Within HSE06+D3(BJ), ZrTaSnTe6 [P3m1] is found to have a single-crystal elastic constant C33 of 64.54 GPa, a single-crystal elastic constant C44 of 20.96 GPa and a Poisson's ratio (Voigt–Reuss–Hill average) of 0.247.
TiZrGe [I4/mmm] was studied in GGA-PBEsol, where its single-crystal elastic constant C33 equals 273.4 GPa, its single-crystal elastic constant C44 equals 56.42 GPa, its orientationally averaged unscreened plasma frequency equals 4.090 eV, its basal-plane Drude plasma energy ħω_p equals 4.497 eV, its ωp ∥ c equals 3.124 eV and its ρ0λ averaged over transport directions equals 13.79 10⁻¹⁶ Ω m².
Within GGA-PBEsol, AgCu7 [P4/mmm] is found to have a single-crystal elastic constant C33 of 185.4 GPa, a single-crystal elastic constant C44 of 87.53 GPa, a Poisson's ratio (Voigt–Reuss–Hill average) of 0.344, a polycrystalline longitudinal sound velocity of 4.944 km s⁻¹, a transverse wave speed cT in a polycrystalline solid of 2.410 km s⁻¹ and a θD^el of 351.9 K.
Within GGA-PBEsol, Rb2MgGeO4 [I-4] is found to have a single-crystal elastic constant C33 of 57.58 GPa, a single-crystal elastic constant C44 of 28.30 GPa, a largest normal-mode wavenumber at the simulation cell's Brillouin-zone center of 776.8 cm-1, a Poisson's ratio (Voigt–Reuss–Hill average) of 0.318, a polycrystalline longitudinal sound velocity of 4.655 km s⁻¹ and a transverse wave speed cT in a polycrystalline solid of 2.405 km s⁻¹.
Sc4CNO2 [I4/mmm] was studied in GGA-PBEsol, where its single-crystal elastic constant C33 equals 434.8 GPa, its single-crystal elastic constant C44 equals 144.9 GPa, its Poisson's ratio (Voigt–Reuss–Hill average) equals 0.193, its polycrystalline longitudinal sound velocity equals 9.490 km s⁻¹, its transverse wave speed cT in a polycrystalline solid equals 5.852 km s⁻¹ and its θD^el equals 858.8 K.
In2SbSe [P4/mmm] was studied in HSE, where its single-crystal elastic constant C33 equals 92.74 GPa, its single-crystal elastic constant C44 equals 25.52 GPa, its Poisson's ratio (Voigt–Reuss–Hill average) equals 0.289, its polycrystalline longitudinal sound velocity equals 3.753 km s⁻¹, its transverse wave speed cT in a polycrystalline solid equals 2.043 km s⁻¹ and its θD^el equals 227.9 K.
TiSn2S5Se [P3m1] was studied in rVV10, where its single-crystal elastic constant C33 equals 36.10 GPa, its single-crystal elastic constant C44 equals 9.61 GPa and its Poisson's ratio (Voigt–Reuss–Hill average) equals 0.264.
KLaTe2 [R-3m] was studied in GGA-PBEsol, where its single-crystal elastic constant C33 equals 37.33 GPa, its single-crystal elastic constant C44 equals 17.41 GPa, its Poisson's ratio (Voigt–Reuss–Hill average) equals 0.259, its polycrystalline longitudinal sound velocity equals 3.151 km s⁻¹, its transverse wave speed cT in a polycrystalline solid equals 1.797 km s⁻¹ and its θD^el equals 177.4 K.
Fe2NiRu5 [I4/mmm] was studied in GGA-PBEsol, where its single-crystal elastic constant C33 equals 473.1 GPa, its single-crystal elastic constant C44 equals 214.1 GPa, its Poisson's ratio (Voigt–Reuss–Hill average) equals 0.269, its polycrystalline longitudinal sound velocity equals 6.921 km s⁻¹, its transverse wave speed cT in a polycrystalline solid equals 3.891 km s⁻¹ and its θD^el equals 560.0 K.
NiPd4Al5 [P4/mmm] was studied in GGA-PBEsol, where its single-crystal elastic constant C33 equals 208.3 GPa, its single-crystal elastic constant C44 equals 95.47 GPa, its Poisson's ratio (Voigt–Reuss–Hill average) equals 0.349, its polycrystalline longitudinal sound velocity equals 5.732 km s⁻¹, its transverse wave speed cT in a polycrystalline solid equals 2.758 km s⁻¹ and its θD^el equals 386.5 K.
Within HSE, SrNb2Si2C [P4/mmm] is found to have a single-crystal elastic constant C33 of 220.1 GPa, a single-crystal elastic constant C44 of 83.09 GPa, a Poisson's ratio (Voigt–Reuss–Hill average) of 0.249, a polycrystalline longitudinal sound velocity of 6.897 km s⁻¹, a transverse wave speed cT in a polycrystalline solid of 3.986 km s⁻¹ and a θD^el of 504.3 K.
Within HSE, Ta2TiNb3 [R-3m] is found to have a single-crystal elastic constant C33 of 259.5 GPa, a single-crystal elastic constant C44 of 56.91 GPa, a Poisson's ratio (Voigt–Reuss–Hill average) of 0.348, a polycrystalline longitudinal sound velocity of 5.013 km s⁻¹, a transverse wave speed cT in a polycrystalline solid of 2.418 km s⁻¹ and a θD^el of 308.8 K.
Within GGA-PBEsol, BaInO6I [P312] is found to have a single-crystal elastic constant C33 of 92.76 GPa, a single-crystal elastic constant C44 of 32.20 GPa, a Poisson's ratio (Voigt–Reuss–Hill average) of 0.321, a polycrystalline longitudinal sound velocity of 4.846 km s⁻¹, a transverse wave speed cT in a polycrystalline solid of 2.490 km s⁻¹ and a θD^el of 329.1 K.
CsBaGaCl6 [P312] was studied in GGA-PBEsol, where its single-crystal elastic constant C33 equals 10.97 GPa, its single-crystal elastic constant C44 equals 5.40 GPa, its Poisson's ratio (Voigt–Reuss–Hill average) equals 0.354, its polycrystalline longitudinal sound velocity equals 2.525 km s⁻¹, its transverse wave speed cT in a polycrystalline solid equals 1.200 km s⁻¹ and its θD^el equals 121.8 K.
TiMo2Se6 [P3m1] was studied in HSE06+D3(BJ), where its single-crystal elastic constant C33 equals 71.84 GPa, its single-crystal elastic constant C44 equals 25.98 GPa and its Poisson's ratio (Voigt–Reuss–Hill average) equals 0.220.
WMo7 [I4/mmm] was studied in GGA-PBEsol, where its single-crystal elastic constant C33 equals 512.9 GPa, its single-crystal elastic constant C44 equals 109.6 GPa, its Poisson's ratio (Voigt–Reuss–Hill average) equals 0.302, its polycrystalline longitudinal sound velocity equals 6.301 km s⁻¹, its transverse wave speed cT in a polycrystalline solid equals 3.355 km s⁻¹ and its θD^el equals 448.8 K.